Computed values

the reaction CH3CH(CH3)NC(CH3)NC(CH3)CH3* → CH3CH(CH3)NC(CH3)NC(CH2)CH3* + H* on Al/Ni-terminated NiAl(110) by RPBE//rev-vdW-DF2 (remark: not checked against measurements) → reaction energy at infinite separation of the adsorbed species -0.07 eV
reaction Al(N(CH3)2)3* + ScCp2Cl* → Al(N(CH3)2)3Cl* + ScCp2* on Al/Sc-terminated Al3Sc(111) by rev-vdW-DF2 (remark: this method puts whole depositions too far uphill) → reaction energy at infinite separation of the adsorbed species -0.01 eV
amorphous Ta₂O₅ with 4.7 OH/nm², reaction [C2H3O2]H* + Hf(NMe2)4 → [C2H3O2]Hf(NMe2)3* + HNMe2 (Hf(NMe2)4 = tetrakis(dimethylamido)hafnium) at a full inhibitor layer of acetic acid (bound by AcOH + OH* → C2H3O2* + H2O; 3.9 per nm²), 1.27 nm² supercell by r²SCAN+rVV10 (remark: not checked against measurements; one patch of a glass that a learned potential made; the slab has a lower form) → ΔEr for forming the adsorbed products from the non-interacting reactants -2.85 eV, energy of the separated products relative to the separated reactants -2.00 eV
reaction Mo(N(CH3)2)(NH2)* → Mo(N(CH3)2)* + NH2* on Mo/N-terminated β-Mo2N(001) by RPBE//rev-vdW-DF2 (remark: this method puts whole depositions too far uphill) → reaction energy at infinite separation of the adsorbed species 0.94 eV
Al(CH₃)₂(a) + MoCl₅(a) → Al(CH₃)₂Cl(a) + MoCl₄(a) on a Mo(111) surface by RPBE//rev-vdW-DF2 (remark: this method puts whole depositions too far uphill) → reaction energy at infinite separation of the adsorbed species -0.67 eV
surface reaction NH₂_ads + O_ads → NH_ads + OH_ads on Si-terminated TaSi₂(101̄2) by RPBE//rev-vdW-DF2 (remark: not checked against measurements; the surface itself rearranges) → reaction energy at infinite separation of the adsorbed species 0.47 eV
amorphous InGaZnO₄ with 6.9 OH/nm², reaction O-H* + O-Mg(C5H5)* → (O)2Mg* + CpH (later ligand exchange; following O-H* + MgCp2 → O-Mg(C5H5)* + CpH; the grafted Mg is bonded to one O and one OH of the surface), 1.16 nm² surface cell by HSE06-D3(BJ)//r²SCAN+rVV10 (remark: not checked against measurements; one patch of a glass that a learned potential made) → reaction energy including product desorption, at the best site found 0.83 eV
a-Si₃N₄ with an areal density of 4.3 per nm² for NH₂ and 4.3 per nm² for NH, reaction N-H* + Ru(cymene)(chd) → N-Ru(cymene)(chd·H)* (Ru(cymene)(chd) = (1,3-cyclohexadiene)(p-cymene)ruthenium), 1.16 nm² supercell by ωB97M-V//r²SCAN+rVV10 (remark: not checked against measurements; its edge-sharing tetrahedra may be unusually reactive; one patch of a glass that a learned potential made; the slab has a lower form) → ΔEr for forming the adsorbed products from the non-interacting reactants -0.03 eV
conversion of adsorbed CH₃C(O)O and adsorbed oxygen into adsorbed CH₂C(O)O and adsorbed OH on Co(0001) by r²SCAN+rVV10//rev-vdW-DF2 (remark: not checked against measurements) → reaction energy at infinite separation of the adsorbed species 0.36 eV
Si(100)-(2×1):H with one H per dimer atom, reaction Si-H* + HfCpCl3 → Si-HfCl3* + CpH (HfCpCl3 = trichloro(cyclopentadienyl)hafnium), 1.18 nm² supercell by r²SCAN+rVV10 (remark: not checked against measurements) → ΔEr for forming the adsorbed products from the non-interacting reactants 1.09 eV, energy of the separated products relative to the separated reactants 1.54 eV, energy of desorption of the volatile product 0.45 eV
amorphous SiO₂ with 4.1 OH/nm², reaction O-H* + Ru(dmpd)2 → O-Ru(dmpd)* + Hdmpd (Ru(dmpd)2 = bis(2,4-dimethylpentadienyl)ruthenium) at a full inhibitor layer of acetic acid (bound by AcOH + OH* → C2H3O2* + H2O; 3.4 per nm²), less one molecule per cell,, 1.45 nm² supercell by r²SCAN+rVV10 (remark: not checked against measurements; a spectator ligand has slipped on or left its metal; one patch of a glass that a learned potential made; the slab has a lower form) → ΔEr for forming the adsorbed products from the non-interacting reactants 0.37 eV
bare NiO(100), etch step CHF3(g) → CHF2 (near the surface, with no covalent bond to it) + F (on 1 Ni) (CHF3 breaking its C-F bond), 1.38 nm² cell by RPBE//r²SCAN+rVV10 (remark: not checked against measurements; its electronic state is in doubt; no Hubbard U) → product energy with respect to the separated reactants 2.17 eV